First-principles data

* a shorted capacitor of polar (Pca21) ZrO2 (001) between Ti-ended TiN(111) electrodes, 8 cation planes thick, rock-salt TiN strained to fit the film, abrupt single-domain model, polarization counted from cubic fluorite, with 1/2 O added for each outermost cation at its top interface, polarized toward the top interface: LDA on r2SCAN+rVV10 geometries (remark: not checked against measurements) out-of-plane electric field in the film (negative if it opposes the polarization) -2.5 MV/cm
* initially bare rutile GeO2(110), after replacing 3.7 O per nm² by S, reaction O(surface) + 1/2 S2(g) → S(surface) + 1/2 O2(g), 1.07 nm² cell: HSE06//r2SCAN+rVV10 (remark: not checked against measurements; a rebuilt layer, which a real surface needn't reach; sensitive to the slab's thickness) mean reaction energy (from zero up to this coverage) 1.77 eV
* alpha-Al2O3 (space group R-3c), Ca on Al's site next to Cl on O's site, charge +1, spin 1/2, about C1 symmetry, nucleus: O with 4 Al at 1.84 to 1.98 Å, 2.76 Å from the atom with the most spin: r2SCAN on HSE06 geometries (remark: in a test radical the isotropic part was over 25% off the all-electron value) isotropic ¹⁷O hyperfine coupling a -5.27 MHz, axial ¹⁷O hyperfine coupling b (A∥ = a + 2b) -5.39 MHz
* aqueous oxidation of the Si-Si bond of SiH(OSiH3)(SiH3)-SiH3 (a cluster model of silicon's native oxide) by ClO⁻, 3 further explicit waters, etchant at 1 mol/L, a second alternative to the lowest path found, multistep oxidation: r2SCAN-D4/SMD//B3LYP-D4 (remark: this method missed its lab check; only the oxidant's O transfer was searched, and its Cl transfer may be much faster) Gibbs energy barrier at 25 °C (largest rise from the reactants or any minimum reached first) 42.1 kJ/mol
* atomic F adsorbate on the Si-terminated NiSi2 (111) facet, the most weakly bound atom of an adsorbed layer of 9.8 F atoms/nm² (5 per cell), with the others left on the surface, most stable site: rev-vdW-DF2 (remark: metastable, as a structure with another adatom moved lies lower) height of F above the clean surface's top atoms 1.68 Å, distance from F to the nearest Si 1.62 Å, distance from F to the nearest other F of the layer 2.90 Å, Bader charge of F -0.81 e
* indium phosphide (InP), pair made of a beryllium substitutional on indium and phosphorus on the indium site, charge -1, Cs symmetry, local vibrational mode: the 4th highest of 13 found about its light atoms: DFT-r2SCAN (remark: further local modes may be missing; the cell may be too small; may lie within the host's longitudinal optical band) share of the mode's kinetic energy (on the defect's P) 0.39, share of the mode's kinetic energy (on a P 2.32 Å from the defect's P, the higher in share of 2 such) 0.22, share of the mode's kinetic energy (on a P 2.32 Å from the defect's P, the lower in share of 2 such) 0.19, share of the mode's kinetic energy (on a P 2.24 Å from the defect's Be) 0.08, angle of the motion from a ⟨110⟩ direction (for the defect's P) 2 degrees
* V on Si's site with added H near the interface of nitrided SiO2 on the polar faces of 4H-SiC, 3.1 Å into the 4H-SiC from interface 1, the Si face, (0001), of 4H-SiC against nitrided SiO2: DFT-HSE06 (remark: one site in one model; shallow levels aren't counted) stable charge with the Fermi level at the VBM of 4H-SiC 2 e, stable charge with the Fermi level at the CBM of 4H-SiC -2 e
* cyclo[C(CH)CCCHCH] on the Al-terminated (110) surface of D0₂₃ ZrAl3: RPBE//rev-vdW-DF2 (remark: the same calculation in rev-vdW-DF2 missed its lab check) formation energy (against CH4(g) and H2(g)) 8.79 eV
* amorphous InGaO_x (In/Ga = 2/1), O atom (bonded to 3 In at 2.09 to 2.15 Å), defect-free, quenched sample 6: LAK on r2SCAN geometries (remark: such values missed their lab check; a learned potential made the glass) quadrupole coupling C_Q of ¹⁷O 4.17 MHz
* 2×1 reconstructed Si0.5Ge0.5(100) surface, each dimer atom bearing one H, with Cl substituted for H at a density of 0.8 per square nanometre, recoil ejection of SiCl from the surface, kick along the outward normal to the group SiCl as a whole, which has 3 Si-Ge bonds to the surface and whose Si lies 1.94 Å below the highest atom, 1.22 nm² cell at 0 K: r2SCAN molecular dynamics (remark: not checked against measurements; the threshold for a recoil of one of its atoms alone could be quite different) threshold recoil energy 7.84 eV, ratio of the threshold recoil energy to the frozen-atom removal energy 1.34
* amorphous InGaZnO_x (In/Ga/Zn molar ratio 1/4/1), O atom (bonded to 3 Ga; 3.66 Å from the defect) at interstitial H (charge -1; as a hydroxyl; nearest metals Ga at 2.4 Å, Ga at 2.7 Å, In at 2.8 Å, In at 3.0 Å and Ga at 3.1 Å): LAK on r2SCAN geometries (remark: such values missed their lab check; a learned potential made the glass; metals trap two of the electrons, and in HSE06 such forms are almost never as stable as charge +1) quadrupole coupling C_Q of ¹⁷O 3.93 MHz
* amorphous InGaZnO4 cooled from the melt at 270 K/ps, H atom (neighbours Zn at 1.66 Å (which has 3 O), Zn at 1.69 Å (3 O); nearest O at 2.78 and 2.81 Å) at an O vacancy holding one H (charge 0; as H on metal; the missing O was bonded to 1 In and 3 Zn; nearest metals Zn at 1.9 Å, Zn at 2.1 Å, Zn at 2.3 Å, In at 2.5 Å and Ga at 3.7 Å): DFT-r2SCAN (remark: not checked against measurements; a learned potential made the glass; the structure isn't a minimum in HSE06; this form is never the stable one in HSE06) isotropic ¹H hyperfine coupling 27.8 MHz, principal ¹H hyperfine value (smallest in size) 24.7 MHz, principal ¹H hyperfine value (middle in size) 25.1 MHz, principal ¹H hyperfine value (largest in size) 33.6 MHz